Calculated properties

LDA+U gives Pb2TiSnO6 [Pmm2] (+3.6% [010]/[001] shear strain) a calculated band-gap energy of 1.96 eV. TPSS gives Pt2Ge [P6_3/mmc] a calculated band-gap energy of 0.00 eV. LDA (VWN) gives zinc selenide a calculated band-gap energy of 1.26 eV. Experiment gives it a band gap of 2.67 eV (zincblende). DFT-PBEsol predicts that NbCoAl [Amm2] ([010] axis strained uniaxially by -0.5%) has a calculated band-gap energy of 0.00 eV.